Calculated properties

harmonic transition-state theory on rev-vdW-DF2 run on the reaction TiCpCl3* → TiCl3* + (Cp)* on Al-terminated Al3Ti(110) precovered with 17.1 H per nm², 1.4 nm² cell (remark: this method missed its lab check on clean surfaces' barriers; the layer rearranges into a higher form than its reference, and a lower one may exist; the search may have missed a lower arrangement of the layer; the path may rise further; only an estimate, as no saddle converged; may be too fast, as any rise to the separated fragments isn't counted) finished: log10 of the forward rate coefficient in s⁻¹ at 200 °C = -1.0, log10 of the forward rate coefficient in s⁻¹ at 300 °C = 1.4, log10 of the forward rate coefficient in s⁻¹ at 400 °C = 3.1
r²SCAN run on In-Ga-Zn oxide (amorphous, 1:4:1 metal atomic ratio), O atom (bonded to 1 In, 1 Ga and 1 Zn; to 1 In, 2 Ga and 1 Zn without the defect; 3.81 Å from the defect) at interstitial H (charge -1; as a hydroxyl; nearest metals Ga at 2.5 Å, Ga at 2.6 Å, In at 2.8 Å, Ga at 2.8 Å and Ga at 3.6 Å) (remark: not checked against measurements; a learned potential made the glass; metals trap two of the electrons, and in HSE06 such forms are almost never as stable as charge +1; without the cell's charged background, about 0.2 eV higher per unit of positive charge; with the core hole its sign may differ) finished: initial-state ΔBE(O 1s) vs. the O mean in the defect-free film = -0.41 eV, initial-state O 1s core-level binding energy shift relative to the same atom in the defect-free structure = -0.37 eV
r2SCAN molecular dynamics run on initially bare Al(111), then modified (added O: 4.8 per nm²), recoil ejection of O from the surface, kick along the outward normal to the O atom, which has 3 O-Al bonds to the surface and lies 0.01 Å below the highest atom, 0.83 nm² cell at 0 K, one trajectory after a recoil of 9.763 eV finished: outward normal displacement of O at t = 5.07 fs = 0.54 angstrom, outward normal displacement of O at t = 10.79 fs = 1.07 angstrom, outward normal displacement of O at t = 16.62 fs = 1.51 angstrom, outward normal displacement of O at t = 25.4 fs = 2.04 angstrom, outward normal displacement of O at t = 36 fs = 2.57 angstrom, outward normal displacement of O at t = 46.19 fs = 3.01 angstrom
HSE06 run on ferroelectric LiTaO3 (R3c), Re on Li's site (remark: this charge state isn't settled) finished: Re–O nearest-neighbour bond length for charge +6 = 1.78 angstrom, distance of the Re atom from the lattice site, charge +6 = 0.21 angstrom, Re–O nearest-neighbour bond length for charge +5 = 1.78 angstrom, distance of the Re atom from the lattice site, charge +5 = 0.21 angstrom, Re–O nearest-neighbour bond length for charge +4 = 1.87 angstrom, distance of the Re atom from the lattice site, charge +4 = 0.22 angstrom
r2SCAN+rVV10 run on Ho-doped antipolar orthorhombic Pbca Hf0.5Zr0.5O2 with 12.5% Ho on the cation sites and 3.12% charge-compensating O vacancies on the O sites, cell and ions relaxed to zero stress, single Hf14Zr14Ho4O62 SQS cell finished: average Bader charge per Ho atom = 2.21 e, average Bader charge per Hf atom = 2.72 e, average Bader charge per Zr atom = 2.68 e, average Bader charge per O atom = -1.36 e
PBEsol run on an SnS-type monolayer of SiGeSe2 (Si and Se above, Ge and Se below), relaxed from a polar start (remark: not checked against measurements; another form is lower than the polar one) finished: valence band edge referenced to the upper vacuum level = -4.286 eV, conduction band edge with respect to the vacuum level above the slab = -3.687 eV
PBEsol on r2SCAN geometries run on IrSi (Pnma), Mo-on-Ir substitution (remark: not checked against measurements) finished: heat of solution of molybdenum (references: bulk Mo and bulk Ir) = 1.37 eV
LAK on r2SCAN geometries run on amorphous In-Ga-Zn oxide (In:Ga:Zn = 5:1:3), O atom (bonded to 3 In and 1 Zn; 2.75 Å from the defect) (the lower in coupling of 2 such) at an O vacancy with one H 2.5 Å away (charge -1; as H on metal; the missing O was bonded to 2 In, 1 Ga and 1 Zn; the metals nearest to the vacant site are In at 1.8 Å, In at 1.9 Å, In at 2.7 Å, In at 3.3 Å and Ga at 3.6 Å) (remark: such values missed their lab check; a learned potential made the glass; it may ionize in a larger cell; metals trap two of the electrons, and in HSE06 such forms are almost never as stable as charge +1) finished: C_Q(¹⁷O) = 0.76 MHz
r2SCAN + harmonic transition-state theory run on CoSi (P213), B_{i} diffusion (remark: not checked against measurements; most of the impurity would be trapped at vacancies, so a measured diffusivity would be lower) finished: log₁₀ D (D in m²/s) at 100 °C = -27.7, log₁₀ D (D in m²/s) at 400 °C = -17.9, log₁₀ D (D in m²/s) at 800 °C = -13.4, diffusion activation energy Q (from the slope of the Arrhenius plot at 400 °C) = 1.63 eV, log10 of the diffusion pre-exponential factor D_0 (m²/s) at 400 °C = -5.7
rev-vdW-DF2 run on OH adsorbed on Al/Ru-terminated RuAl(110) finished: net Bader charge of the adsorbate = -0.85 e, adsorbate-induced work function change, one adsorbate per 1.01 nm² = -0.41 eV, highest adsorbate normal-mode frequency (harmonic approximation) = 3595 cm^-1
rev-vdW-DF2 run on reaction 3/2 ScCp2Cl(g) + SiH4(g) → ScSi(s) + 1/2 ScCl3(g) + 3 CpH(g) + 1/2 H2(g) (remark: this method missed its lab check, putting depositions too far uphill) finished: ΔE_el for the reaction = 2.43 eV, reaction free energy ΔG(T = 200 °C, p_i = 1 bar for each gas) = 1.38 eV, reaction free energy ΔG(T = 300 °C, p_i = 1 bar for each gas) = 1.15 eV, reaction free energy ΔG(T = 400 °C, p_i = 1 bar for each gas) = 0.92 eV
HSE06 run on amorphous HfO2 on an amorphous InGaZn4O7 substrate, In atom (bonded to 4 O at 2.15 to 2.28 Å; 1.9 Å from the defect's centre; 4.1 Å into the amorphous InGaZn4O7 from the interface) at an O vacancy (charge 0; 5.5 Å into the amorphous InGaZn4O7 from the interface) in a stack (remark: one small model of the interface) finished: In IAO charge (ground state) = 0.51 e